DFT results

| Compound | Space group | System | Functional | Remark | Result |
|---|---|---|---|---|---|
| defect complex of an oxygen vacancy and an added hydrogen atom near the a-Al2O3/a-In3GaZn2O8 heterointerface | - | 2.6 Å into the amorphous In3GaZn2O8 from interface 1 | hybrid DFT (HSE06) | one site in one model; the defect moves or rebonds away from this site; a lower structure may be missing; the passivant doesn't stay bonded at the defect; includes a wider rearrangement of the stack; its depth differs with its charge; not checked against measurements | reaction energy of passivation with H2 as the atomic reservoir, EF at midgap of amorphous In3GaZn2O8 (negative if exothermic) -2.39 eV |
| 6-atom iridium nucleus on the surface of monolayer WS2 | - | lowest form found, unreacted with the surface | r2SCAN+rVV10 | this method missed its lab check | energy per atom to break the cluster up completely into isolated adatoms on the surface 1.94 eV; energy to remove one atom from the cluster as an isolated adatom 2.69 eV; formation energy per atom with respect to bulk metal 2.84 eV; per-atom atomization energy of the supported cluster, to free atoms and the bare surface 4.74 eV; dissociation energy into adsorbed 3-atom and 3-atom clusters 4.62 eV |
| wurtzite GaN alloyed with Mg and Ge at 8.33% and 8.33% of the cation sites, respectively | - | stress-free, one quasi-random Ga40Mg4Ge4N48 cell | r2SCAN+rVV10 | not checked against measurements | static k value perpendicular to the c-axis at fixed strain 9.62; c-axis static dielectric constant, strain-clamped 10.65 |
| the reaction CHC* → CH* + C* on Ni(111) | - | - | harmonic transition-state theory on optB88-vdW//rev-vdW-DF2 | the same calculation in rev-vdW-DF2 missed its lab check on barriers | lg(k_fwd/s⁻¹) at 200 °C -0.7; lg(k_fwd/s⁻¹) at 300 °C 1.6; lg(k_fwd/s⁻¹) at 400 °C 3.3; log10 of the backward rate constant in site⁻¹ s⁻¹ at 300 °C and unit coverages 5.4 |
| the gas-phase reaction SbEtCl2 → SbCl2 + Et | - | - | a collision-limit estimate on ωB97M-V//PBE0-D3(BJ) | not checked against measurements | upper bound on log10(k∞/s⁻¹) at 200 °C -6.1; upper bound on log10(k∞/s⁻¹) at 300 °C -1.6; upper bound on log10(k∞/s⁻¹) at 400 °C 1.5 |
| nitrogen substituting for oxygen in amorphous gallium zinc oxide with Ga:Zn = 1:5 | - | - | DFT (r2SCAN) | a learned potential made the glass; not checked against measurements, and a related check on crystals missed; a single hole may be bound too weakly | standard deviation over sites of the effective correlation energy U 0.47 eV |
| nickel disilicide | #225 | [100](001) slip, between atomic planes 1.31 Å apart, under 3% compressive strain along the plane's normal, counting the work against that constant stress | PBEsol on r2SCAN geometries | not checked against measurements | γ_usf, relaxed parallel as well as perpendicular to the slip plane 1580 mJ/m² |
| surface reaction Al(N(CH3)2)Cl2(ads) → AlCl2(ads) + N(CH3)2(ads) on IrAl(110), Al/Ir-terminated | - | - | rev-vdW-DF2 | this method puts whole depositions too far uphill | reaction energy E_rxn, non-interacting separate adsorbates 0.39 eV |
| Mo(110) with half a monolayer of O adsorbed at three-fold hollows in a (2×1) pattern | - | O atom (bonded to N, and to Mo of the surface) of intact adsorbed NO, coverage 0.89 per nm² | r2SCAN on r2SCAN+rVV10 geometries | a bond of the surface opens | ground-state Bader charge of O -0.60 e; final-state Bader charge of O, including the core-hole charge -0.44 e; ΔN_Bader of the adsorbate (core-hole state minus ground state, overestimates charge transfer) 0.78 |
| OH-terminated amorphous SiO2 (4.1 OH nm⁻²) | - | reaction O-H* + MoCl5 → O-MoCl4* + HCl at a full inhibitor layer of 1,3-dimethylimidazol-2-ylidene (bound by IMe + H* → C5H9N2*; 0.7 per nm²), 1.45 nm² cell | r2SCAN+rVV10 | one patch of a glass that a learned potential made; the slab has a lower form | q_Bader of the reacting O atom at the transition state -1.39 e; q_Bader of the reacting H atom at the transition state 0.49 e; q_Bader of the reacting Mo atom at the transition state 2.18 e; q_Bader of the reacting Cl atom at the transition state -0.54 e |
| GeCl(OH)⁻ + OH channel of dissociative attachment to GeCl(OH)2 in the gas phase | - | - | r2SCAN-D4//ωB97X-D3(BJ) | not checked against measurements | thermodynamic threshold energy at 0 K 1.34 eV |
| aqueous [RuF(H2O)5]⁺ ion | - | octahedral, singlet | B3LYP-D4/C-PCM with no outer waters | - | r(Ru–F) 2.055 Å; shortest Ru–O(water) distance 2.139 Å; largest Ru–Ow bond distance 2.174 Å |